DFT results

YPd2Sn (Fm-3m), r2SCAN structure / r2SCAN + SOC (remark: the lattice has imaginary phonons at 295 K in one or more functionals) / v_F (Fermi-surface average): 5.94 ×10⁵ m/s